rhombohedral CsH4K3S4 (R3m)
functional: PBEsol+D3(BJ)
remark: doubtful: it includes the strain energy of another functional's geometry
enthalpy of mixing ΔH_mix from the R3m end members KHS and CsHS: 23.00 meV per atom